Within HISS+SOC, an ultrathin sheet of rhombohedral BiSbSeTe$_{2}$ (space group R$\bar{3}$m, no. 166) (1-layer slab) (remark: doubtful) is found to have an IP of 5.5 eV. orthorhombic Nb$_{2}$WSi$_{6}$ (space group C222, no. 21) was studied in HSEsol, where its density of states within about 0.4 eV of the Fermi energy equals 0.217 states/eV per atom, its modulus of rigidity (Hill average) equals 174.3 GPa, its VRH-averaged elastic modulus E equals 412.4 GPa, its ν (Hill average) equals 0.183, its longitudinal wave velocity of the polycrystalline aggregate equals 7.907 km s⁻¹ and its shear sound speed (polycrystalline) equals 4.925 km s⁻¹. Within HSE06, orthorhombic Ti$_{6}$TaIn$_{5}$ (space group Cmmm, no. 65) is found to have a calculated band gap of 0.0 eV. trigonal Fe$_{2}$Al (space group P$\bar{3}$m1, no. 164) was studied in HSE06, where its calculated band gap equals 0.0 eV.